Simulation summary

Task: estimate the PBE result for a nanosheet of PtS₂ (biaxial strain ε∥ = +4%).
Answer: directional harmonic mean hole mass ⟨1/mh*⟩⁻¹ 0.811 m0, strain energy Es 37.09 meV/atom and mean in-plane 2D stress (positive = tensile) 3.899 N/m

Q: What does rev-vdW-DF2 give for a nanosheet of Ge₄SSeTe₂ (biaxial strain ε∥ = +2%)?
A: The directional harmonic mean hole mass ⟨1/mh*⟩⁻¹ is 0.277 m0, the strain energy Es is 5.689 meV/atom and the mean in-plane 2D stress (positive = tensile) is 2.072 N/m.